Computed values

optB88-vdW//r2SCAN+rVV10 run on amorphous Al2O3 surface bearing 7.2 OH groups per nm², reaction Mo(CO)6 → Mo(CO)5* + CO at a full inhibitor layer of CF3COOH (bound by CF3COOH + OH* → C2O2F3* + H2O; 3.6 per nm²), less one molecule per cell,, 1.11 nm² supercell (remark: not checked against measurements; one patch of a glass that a learned potential made; the slab has a lower form) finished: E_TS relative to the separated reactants = 0.46 eV, E_TS − E_IS, with the adsorbed state as initial state (IS) = 1.62 eV, ΔE_r for forming the adsorbed products from the non-interacting reactants = 0.14 eV, reaction energy to the fully separated products, referenced to the separated reactants = 0.36 eV
rev-vdW-DF2//r2SCAN+rVV10 run on clean W(110) surface, reaction HfCl4 → HfCl3* + Cl* at a full inhibitor layer of benzenethiol (bound by PhSH → C6H5* + S* + ½ H2; 2.0 per nm²), 1.48 nm² supercell (remark: not checked against measurements) finished: E_TS relative to the separated reactants = -0.93 eV, E_TS − E_IS, with the adsorbed state as initial state (IS) = 0.17 eV, transition-state destabilization by the inhibitor (positive if raised), inhibited minus uninhibited surface at their respective best sites = 1.69 eV, ΔE_r for forming the adsorbed products from the non-interacting reactants = -1.02 eV
rev-vdW-DF2//r2SCAN+rVV10 run on clean Ru(0001) surface, reaction [C4H9S]* + Hf(NO3)4 → NO3* + [C4H9S]Hf(NO3)3 at a full inhibitor layer of butanethiol (bound by BuSH → C4H9S* + ½ H2; 5.7 per nm²), 1.57 nm² supercell (remark: not checked against measurements; from a constrained structure, not a true saddle) finished: E_TS relative to the separated reactants = 3.75 eV
optB88-vdW//r2SCAN+rVV10 run on amorphous HfO2 surface bearing 6.7 OH groups per nm², reaction O-H* + Hf(NMe2)4 → O-Hf(NMe2)3* + HNMe2 (Hf(NMe2)4 = tetrakis(dimethylamido)hafnium), 1.19 nm² supercell (remark: r2SCAN+rVV10 missed its lab check on barriers; a lower path may exist; one patch of a glass that a learned potential made) finished: E_TS relative to the separated reactants = -2.01 eV
PBE0-D3(BJ) on r2SCAN+rVV10 geometries run on Si32P4O74 model of phosphosilicate glass with one phosphorus atom per eight silicon atoms, reaction Si-O + NH3 → Si-NH2 + H-O of one molecule with one Si-O bond, attack at the Si of one SiO4 unit, 1.62 Å bond taken as typical, leaving O shared by 2 Si with a bridging angle of 131° (remark: barely checked against measurements; the glass is a bond-switching model; probably about 0.2 eV too low, to judge by coupled cluster on molecules) finished: relative TS energy ΔE_TS (w.r.t. the gas-phase reactant and guest-free glass) = 1.64 eV, activation energy relative to the molecule's lowest-energy state next to the bond = 1.85 eV
optB88-vdW//r2SCAN+rVV10 run on amorphous Si3N4 surface with 4.3 NH2 nm⁻² and 4.3 NH nm⁻², reaction [C2H3O2]* + HfCl4 → Cl* + [C2H3O2]HfCl3 at a full inhibitor layer of acetic acid (bound by AcOH + NH2* → C2H3O2* + NH3; 4.3 per nm²), 1.16 nm² supercell (remark: not checked against measurements; its edge-sharing tetrahedra may be unusually reactive; one patch of a glass that a learned potential made; the slab has a lower form) finished: E_TS relative to the separated reactants = 0.99 eV, E_TS − E_IS, with the adsorbed state as initial state (IS) = 2.74 eV, ΔE_r for forming the adsorbed products from the non-interacting reactants = -0.46 eV, reaction energy to the fully separated products, referenced to the separated reactants = 0.27 eV
optB88-vdW//r2SCAN+rVV10 run on clean Mo(110) surface, reaction Mo(NtBu)2(NMe2)2 → Mo(NtBu)(NMe2)2* + NtBu* (Mo(NtBu)2(NMe2)2 = bis(tert-butylimido)bis(dimethylamido)molybdenum) at a full inhibitor layer of ethanol (bound by EtOH → C2H5O* + ½ H2; 5.9 per nm²), 1.54 nm² supercell (remark: not checked against measurements; a structure isn't fully relaxed; from a constrained structure, not a true saddle; the inhibitors move aside, over an unknown barrier) finished: E_TS relative to the separated reactants = 3.96 eV, E_TS − E_IS, with the adsorbed state as initial state (IS) = 4.94 eV, transition-state destabilization by the inhibitor (positive if raised), inhibited minus uninhibited surface at their respective best sites = 8.18 eV
HSE06-D3(BJ)//r2SCAN+rVV10 run on Cu2O(100) with 5.6 bridging OH per nm² (a model of copper's native oxide), reaction O-H* + Hf(NMe2)4 → O-Hf(NMe2)3* + HNMe2 (Hf(NMe2)4 = tetrakis(dimethylamido)hafnium) at a full inhibitor layer of bis(dimethylamino)dimethylsilane (bound by SiMe2(NMe2)2 + H* → SiC4H12N* + C2H7N; 1.4 per nm²), less one molecule per cell,, 1.43 nm² cell (remark: not checked against measurements; an unconfirmed saddle) finished: E_TS relative to the separated reactants = -1.54 eV, E_TS − E_IS, with the adsorbed state as initial state (IS) = 0.10 eV